Crystal & Method & Result \\
\hline
Σ5(310) molybdenum grain boundary with sulfur occupying interstitial position 1 & LDA (Quantum ESPRESSO, on a learned potential's structure) & segregation energy per point defect -2.55 eV; boundary energy γ -0.89 J/m^2 \\
a Σ5(210) grain boundary in Cu with O in hole 2, in a 2-fold cell & PET-MAD (a learned potential) & segregation energy per point defect -1.02 eV; boundary energy γ 0.4 J/m^2; volume expansion per unit boundary area 0.600 Å \\
Σ5(210) copper grain boundary with sulfur occupying interstitial position 1 & r2SCAN (our DFT code, on a learned potential's structure, mesh ang: 32) & segregation energy per point defect -1.20 eV; boundary energy γ -0.34 J/m^2 \\
Mo Σ13(320) GB (structure 2) with two C interstitials (sites 1 and 2) & r2SCAN (our DFT code, on a learned potential's structure, grain ang: 15, mesh ang: 32, relaxed ang: 10) & segregation energy per point defect -2.28 eV \\
a (10-11) grain boundary in Ru with C in hole 2 & r2SCAN (our DFT code, on a learned potential's structure, mesh ang: 32) & segregation energy per point defect -0.63 eV \\
Mo Σ3(110) twist GB with O_i at site 1 & HSE06 (our DFT code, on a learned potential's structure, mesh ang: 32) & segregation energy per point defect -1.77 eV \\
a (10-14) grain boundary in Ru with O in hole 1 & r2SCAN (VASP, on a learned potential's structure, cutoff ev: 450, mesh ang: 32, semicore: True) & segregation energy per point defect -2.53 eV; boundary energy γ 0.4 J/m^2 \\
Σ17(530) GB of Cu with C inserted in cavity 1 & PET-MAD (a learned potential) & segregation energy per point defect -0.57 eV; boundary energy γ 0.66 J/m^2; volume expansion per unit boundary area 0.338 Å \\
S-doped Ru (10-13) GB (interstitial site 1) & r2SCAN (VASP, on a learned potential's structure, cutoff ev: 450, mesh ang: 32, semicore: True) & segregation energy per point defect -0.79 eV \\